Calculated properties

Task: estimate the PET-OMAD-S (machine-learned potential) result for Ag$_{2}$Ta$_{2}$Se$_{5}$S (space group #8).
Answer: heat of formation -0.6 eV atom⁻¹

Task: estimate the HSE06 hybrid DFT result for the (0 0 1) face of CsHg$_{2}$GaTe$_{4}$ (space group #23) (4.7 Å film).
Answer: electron affinity χ 2.9 eV

Q: What does DFT (PBEsol) give for TbPtSb (space group F-43m)?
A: The lattice parameter along the a axis is 6.539 Å, the density is 11.30 g cm⁻³, the mean nearest-neighbor separation is 2.831 Å and the minimum nearest-neighbour distance is 2.831 Å.

Q: What does HSE06 hybrid DFT give for a neutral In-on-Sn antisite ($\mathrm{In_{Sn}}$) in SnIn$_{2}$GeP$_{4}$ (space group #42) (32-atom cell, from the pure elements) (remark: doubtful: it includes the strain energy of another functional's geometry)?
A: The energy of formation is -0.4 eV.

Task: estimate the r²SCAN+rVV10 result for the (110) surface of Ni2AgCu5 (space group Pmm2) (6.2 Å film) (remark: doubtful: it includes the strain energy of another functional's geometry).
Answer: surface energy 1.8 J/m²

Q: What does DFT (PBEsol) give for the (110) surface of FeCo2Pt5Ni2 (space group P2/m) (9.2 Å film)?
A: The mean nearest-neighbor separation is 2.511 Å, the film thickness measured between the outermost atomic centers is 8.358 Å and the minimum nearest-neighbour distance is 2.375 Å.

Task: estimate the rSCAN result for Cs4Se2Te3S (space group P1) (remark: doubtful: it includes the strain energy of another functional's geometry).
Answer: excess enthalpy over a mechanical mixture of Cmc21 Cs$_{2}$SeS$_{2}$ and Cmc21 Cs$_{2}$SeTe$_{2}$ 12.39 meV atom⁻¹

Q: What does r2SCAN meta-GGA give for C incorporated on the N sublattice ($\mathrm{C_{N}}$) (site 2 of 3) in ordered Ga$_{0.4}$Al$_{0.6}$N (space group #12) (1 in 20)?
A: The lattice parameter along the a axis is 9.247 Å, the unit-cell edge length b is 4.107 Å, the length of lattice vector c is 6.538 Å, the doped-site bond distance d$_{avg}$, averaged over the 6 nearest neighbours is 2.066 Å and the atomic volume change ΔΩ/Ω$_{0}$ is 0.778 %.